Computed values

Zr2HfBa3O9 in P-3m1 | RS-DDH+SOC | computed band gap 5.34 eV
wurtz-stannite ZnAg2SiS4, +2% biaxial (001) strain at constant perpendicular cell length | PBEsol+D3 | computed band gap 1.46 eV [expt.: unstrained ZnAg2SiS4 (monoclinic, Pc): band gap 3.28 eV (direct)]
Mo2IrSi3 in P4/mmm | vdW-DF-cx | computed band gap 0.00 eV
ordered AlP0.25As0.5Sb0.25 in P-42m, under uniaxial strain of +2.4% in the [110] direction | DFT (LDA) | computed band gap 0.47 eV
OsThH6 in R-3m | HSE12 | computed band gap 3.62 eV
Al2AuNi in R3m | hybrid DFT (HSE06) | computed band gap 0.00 eV
CdCsSbCl6 in P312 | DD-RSH-CAM | computed band gap 5.86 eV
Ti5Pb in P2/m | DFT (LDA) | computed band gap 0.00 eV
RuMgAs in P4/nmm | r²SCAN+SOC | computed band gap 0.00 eV
Li2O in Fm-3m, +6.75% shear strain between [001] and [110] | hybrid DFT (HSE06) | computed band gap 6.57 eV [expt.: unstrained Li2O (Fm-3m): band gap 8.0 eV (single crystal)]
AuSr2Sb in Fm-3m | GLLB-SC | computed band gap 1.52 eV
Mg9InSn2 in P4/mmm, on the lattice of Mg9InGa2 | DFT-PBEsol | computed band gap 0.00 eV